crystal  symmetry  case  method  result
orthorhombic GaAl2N3  Imm2, no. 44  -  r2SCAN  distance from nitrogen to the furthest atom in its first coordination sphere 1.961 Å
GaAlN2  Pmmn  -1% biaxial strain in the (100) plane  r2SCAN  distance from nitrogen to the furthest atom in its first coordination sphere 2.109 Å; lattice strain perpendicular to the (100) planes 0.371 %